At the vdW-DF-cx level, KCaCO$_{3}$F [P-6m2, No. 187] shows an electron band mass of 0.62 mₑ.
According to r2SCAN+D3(BJ), Ga$_{2}$AlBAs$_{4}$ [Pmm2, No. 25] (remark: doubtful) has an electron band mass of 0.20 mₑ.
At the r²SCAN level, Ta$_{3}$VO$_{10}$ [Pm, No. 6] (at 20 GPa) (remark: doubtful) shows an electron band mass of 1.97 mₑ.
At the r2SCAN+D3(BJ) level, MgSnO$_{2}$ [Imma, No. 74] (remark: doubtful) shows an electron band mass of 0.79 mₑ.
At the r²SCAN level, lanthanum niobate [P-4m2, No. 115] (remark: doubtful) shows an electron band mass of 0.72 mₑ.
According to PBEsol, ordered Hf$_{0.75}$Zr$_{0.25}$O$_{2}$ [P-42m, No. 111] (+1% equibiaxial strain in (001)) has an electron band mass of 0.82 mₑ.
At the r²SCAN level, PZT 50/50 [Pmm2, No. 25] (remark: doubtful: the cell's symmetry or starting geometry may have kept it from a lower structure) shows an electron band mass of 1.13 mₑ.
At the LDA level, MgGaAlSe4 [I-4] (at 2 GPa) shows an electron band mass of 0.19 mₑ.
At the r2SCAN+SOC level, Ba2ZrTiO6 [P4/mmm] (+2.4% biaxial strain in the (001) plane) shows an electron band mass of 0.70 mₑ.
According to r²SCAN, In$_{4}$Ga$_{2}$P$_{3}$As$_{3}$ [Cm, No. 8] has an electron band mass of 0.06 mₑ.
According to PBEsol, In$_{2}$GaAlS$_{5}$O [Cm, No. 8] (uniaxially strained by -1.2% along [010]) has an electron band mass of 0.19 mₑ.
According to PBE, YGaAlN$_{3}$ [Imm2, No. 44] has an electron band mass of 0.18 mₑ.
According to MS2, cubic perovskite lead metastannate (at 3 GPa) has an electron band mass of 0.26 mₑ.
According to PBE, ordered Ga$_{0.25}$Al$_{0.75}$N [P3m1, No. 156] has an electron band mass of 0.27 mₑ.
At the r²SCAN level, ordered Sc$_{0.8}$In$_{0.2}$N [R-3m, No. 166] (uniaxially strained by +0.75% along [11-20]) (remark: doubtful) shows an electron band mass of 0.42 mₑ.
According to PBEsol, CsTlTiF$_{6}$ [P3m1, No. 156] (uniaxially strained by -2% along [11-20]) (remark: doubtful) has an electron band mass of 6.85 mₑ.
At the BLYP+D3 level, CdZn$_{3}$Se$_{2}$Te$_{2}$ [Pm, No. 6] shows an electron band mass of 0.08 mₑ.
According to r²SCAN, HfSiC2 [P63mc] has an electron band mass of 0.35 mₑ.
According to PBE+D3(BJ), ordered AlSe$_{0.875}$S$_{0.125}$ [Cm, No. 8] (remark: doubtful) has an electron band mass of 0.69 mₑ.
At the PBE level, Li$_{2}$Co$_{3}$TaO$_{8}$ [R-3m, No. 166] (uniaxially strained by +1% along [0001]) shows an electron band mass of 1.06 mₑ.
At the GFN1-xTB (tight binding) level, AlB$_{3}$N$_{3}$P [Imm2, No. 44] (at 4.5 GPa) (remark: doubtful) shows an electron band mass of 0.89 mₑ.
According to LDA, Mg$_{3}$Al$_{2}$N$_{4}$ [C2/c, No. 15] (+2% equibiaxial strain in (100)) has an electron band mass of 0.26 mₑ.
At the PBEsol level, manganese(II) oxide [R-3m, No. 166] (-1.5% equibiaxial strain in (0001)) (remark: doubtful) shows an electron band mass of 0.32 mₑ.
According to PBE, HfSi$_{2}$O$_{6}$ [C2, No. 5] (cell parameters taken from TiSi$_{2}$O$_{6}$) has an electron band mass of 0.53 mₑ.
At the PBEsol level, HfO2 [Pca21] (+1.6% uniaxial strain along [010]) shows an electron band mass of 1.78 mₑ.
At the PBEsol level, ZnWO4 [P2/c] (+0.5% biaxial strain in the (001) plane) shows an electron band mass of 1.22 mₑ.
According to r²SCAN, Cu$_{3}$TaAs$_{2}$I$_{2}$ [Cmm2, No. 35] (-1.5% equibiaxial strain in (010)) has an electron band mass of 0.87 mₑ.
At the PBEsol level, BaAg$_{2}$O$_{2}$ [I4$_{1}$/amd, No. 141] (+0.5% equibiaxial strain in (110)) (remark: doubtful: the differences between the cells may be largely numerical noise or rounding) shows an electron band mass of 0.93 mₑ.
According to PBEsol, lead metaniobate [R3, No. 146] (remark: doubtful) has an electron band mass of 5.51 mₑ.
At the PBE level, zinc-blende AlP [F-43m] (+2.4% uniaxial strain along [110]) (remark: doubtful: the result may have an error that comes from the set-up or the analysis) shows an electron band mass of 0.35 mₑ.
According to PBEsol, PbZn$_{3}$S$_{4}$ [P3m1, No. 156] has an electron band mass of 0.64 mₑ.
According to LDA, HfSn$_{2}$GeO$_{8}$ [Cmm2, No. 35] (uniaxially strained by -1.5% along [100]) has an electron band mass of 0.29 mₑ.